When Al6Si5 in #167 is calculated with GGA-PBEsol, the harmonic average of the effective mass of holes over crystal directions is 0.342 mₑ.
We ran GGA-PBEsol on Sr2CrTaO6 in P4/mcc (remark: not the ground state; doubtful: the gap is so narrow that the bands may be inverted) and found that its harmonic average of the effective mass of holes over crystal directions is 1.960 mₑ.
When P2-type sodium cobalt oxide (shear strain of +3% between the [1-100] and [0001] directions) is calculated with r²SCAN (remark: doubtful), the harmonic average of the effective mass of holes over crystal directions is 3.938 mₑ.
We ran GGA-PBEsol on CaBi2GeO6 in #146 (remark: doubtful) and found that its harmonic average of the effective mass of holes over crystal directions is 3.258 mₑ.